[transition-state theory on PBEsol] single Sb atom adsorbed at the B step edge (triangular microfacet) of Ti(0001) (remark: the same calculation in r2SCAN+rVV10 missed its lab check on barriers; the program warned about an electronic state): intralayer hop rate per path on the terrace, 25 °C = 5.3e+10 s⁻¹
[r2SCAN+rVV10] α-cristobalite SiO2(101) with 4.9 single silanols per nm², reaction O-H* + AsCl3 → O-AsCl2* + HCl (first ligand exchange), 1.63 nm² cell (remark: so low a frequency is only rough): imaginary wavenumber of the transition state (lower limit) = 39 cm-1
[ωB97X-D3(BJ)] post-abstraction complex for Ti(CH3)Cl3 + CH3 → Ti(CH3)Cl2 + CH3Cl (gas phase), S = 1/2: length of the Ti–Cl bond that is cleaved in the reaction = 2.48 Å, MBO of the Ti–Cl bond that breaks in the reaction = 0.42, separation of the carbon and chlorine atoms between which the reaction forms a bond = 1.79 Å, MBO(C–Cl) for the bond formed during the reaction = 0.90
[r2SCAN-D4//rev-vdW-DF2] solid Sn(C5H8NS2)(tBu)2Cl (C5H8NS2 has SMILES S=C([S-])N1CCCC1), type: molecular crystal, space group: P21/c, Z (primitive): 8, model: ordered (actual crystal disordered) (remark: the same calculation in rev-vdW-DF2 missed its lab check on differences between like compounds): static sublimation energy without vibrational contributions = 121.1 kJ/mol, molar enthalpy of sublimation at T = 298 K, taken as the electronic sublimation energy minus 2RT = 116.1 kJ/mol, van der Waals (D4) contribution to the static-lattice sublimation energy = 75.7 kJ/mol
[LDA on r2SCAN+rVV10 geometries] polar Pca2_1 Hf0.5Zr0.5O2(001) slab between the (110) faces of two molybdenum electrodes shorted together, 8 cation planes thick, ordered alloy, bcc Mo strained to fit the film, abrupt single-domain model, polarization counted from cubic fluorite, with 1 O added for each outermost cation at its top interface, at the bottom electrode (remark: the same calculation in r2SCAN+rVV10 missed its lab check; includes any change in the interface's bonding): change in the interfacial barrier E_C − E_F on ferroelectric switching (P away from minus toward the electrode) = 0.09 eV
[TASK on r2SCAN geometries] GaAs (F-43m) with 6.25% of the Ga atoms replaced by Ca (1.4×10²¹ cm⁻³), non-SOC calculation, ordered array of neutral impurities, host at its undoped r2SCAN lattice constants (remark: not checked against measurements): hole–dopant scattering potential (rms matrix element × cell volume) for states 0.78 Å⁻¹ apart and 0.29 eV from the band edge = 82 eV Å³
[r2SCAN+rVV10] acetic acid adsorbed on GaN(10-10), with one NH2 on each top Ga and one H on each top N, coverage 1.01 × 10¹⁴ cm⁻², molecular state (remark: not checked against measurements; at best metastable, as a reacted form is lower in r2SCAN+rVV10): E_slab+ads − E_slab − E_ads,free = -0.85 eV
[HSE06] m-HfO2, W-Zr pair (WHf–ZrHf), charge +1, spin 1/2, about C1 symmetry, nucleus: O with 1 W at 1.95 Å and 2 Hf at 2.12 to 2.21 Å, 1.95 Å from the atom with the most spin: ¹⁷O isotropic hyperfine coupling constant = 0.32 MHz, A_dip(¹⁷O) (A∥ = A_iso + 2A_dip) = -5.79 MHz, ¹⁷O quadrupolar coupling constant C_Q = -2.85 MHz, quadrupolar asymmetry parameter η_Q = 0.48, Voronoi atomic spin population ρ = 0.035 electrons, p-orbital spin population in the atom's PAW sphere = 0.012 electrons
[LAK ΔSCF on r2SCAN geometries] amorphous indium gallium oxide with an atomic In:Ga ratio of 2:1, O atom (of a hydroxyl; neighbours Ga at 1.89 Å (which has 4 O), In at 2.33 Å (6 O), In at 2.35 Å (6 O); H at 1.003 Å; 1.0 Å from the defect) at interstitial H (charge +1; as a hydroxyl; nearest metals Ga at 2.3 Å, In at 2.4 Å, Ga at 2.6 Å, In at 3.0 Å and In at 3.4 Å) (remark: a learned potential made the glass; without the cell's charged background, about 0.2 eV higher per unit of positive charge): ΔBE(O 1s) relative to the O mean in the defect-free film = 1.59 eV
[RPBE//r2SCAN+rVV10] S/Mo(211) with 4.1 S atoms nm⁻² adsorbed on the originally clean surface, reaction 1/2 S2(g) → S(surface), cell area 0.97 nm² (remark: r2SCAN+rVV10 missed its lab check; r2SCAN+rVV10's magnetism here may be an artefact): avg. reaction energy, zero to current coverage = -3.10 eV, mean ΔE_rxn from 2.1 nm⁻² up to this coverage = -3.13 eV
[r2SCAN+rVV10] polar Pca2₁ HfO2 with cation-site fractions of 3.12% Al and 3.12% P, 0 GPa, one Hf30AlPO64 quasirandom supercell, spatially uniform +P to −P switching, cross-plane oxygen motion through Pbcm (remark: this method missed its lab check; a more distorted form of the stress-free polar phase is lower; real films switch at far lower fields): intrinsic coercive field from the maximum slope of the switching path, forward = 33.9 MV/cm, intrinsic E_c from the steepest slope of the path (backward) = 34.8 MV/cm
[r2SCAN+rVV10] P21/c Hf0.5Zr0.5O2 with 6.25% of the cations replaced by K, charge-balanced by O vacancies at 4.69% site concentration, fully relaxed, single Hf15Zr15K2O61 SQS (remark: not checked against measurements): isotropic aggregate bulk modulus, (K_V + K_R)/2 = 171 GPa, Hill-averaged shear modulus = 85 GPa
[r2SCAN with semicore states] amorphous In-Ga oxide (In:Ga = 1:2), O atom (bonded to 3 In and 1 Ga at 1.98 to 2.50 Å), defect-free, quenched sample 7 (remark: such values missed their lab check; a learned potential made the glass): electric quadrupole coupling constant C_Q of the O-17 nucleus = 3.97 MHz
[r2SCAN on r2SCAN+rVV10 geometries] bare NiSi(010), in the setting Pnma, whose b is the shortest axis, O atom (bonded to C; one of 5 alike) of intact adsorbed Cr(CO)6, coverage 0.89 per nm² (remark: the thin slab distorts; the surface is metastable, as it has a lower form; at best metastable, as a reacted form is lower): Bader effective charge of oxygen in the ground state = -1.15 e, q_Bader(O) with the core hole (hole charge included) = -0.72 e, adsorbate Bader electron gain in the core-hole state (overstates charge transfer) = 0.70, range (max − min) of O 1s shifts over like atoms in the initial-state approximation = 0.09 eV
[PBEsol ΔSCF on HSE06 geometries] SiO2 on (110)-oriented Si0.75Ge0.25 strained to match the silicon lattice, Si atom (bonded to 3 Si at 2.33 to 2.35 Å; 0.0 Å from the defect's centre; 0.5 Å into the Si0.75Ge0.25 from the interface) at a Si dangling bond (backed by three Si, a centre of the Pb family) (charge -1; 0.5 Å into the Si0.75Ge0.25 from the interface) in a stack (remark: atoms' shifts narrowly missed their lab check; one small model of the interface; the frozen core made Si's shifts 12% too large in test molecules): Si 2p BE shift (reference: mean line position inside defect-free Si0.75Ge0.25) = -1.47 eV, Si 2p core-level shift in the initial-state approximation, relative to the average for atoms inside the Si0.75Ge0.25 in the absence of the defect = -1.50 eV, final-state contribution to the Si 2p binding-energy shift relative to the mean line inside defect-free Si0.75Ge0.25 = 0.03 eV
[a collision-limit estimate on ωB97M(2)//PBE0-D3(BJ)] gas-phase reaction MoCl5(NH3) → MoCl5 + NH3 (remark: not checked against measurements): log10(k∞,max/s⁻¹) at 200 °C = 5.6, log10(k∞,max/s⁻¹) at 300 °C = 7.7, log10(k∞,max/s⁻¹) at 400 °C = 9.1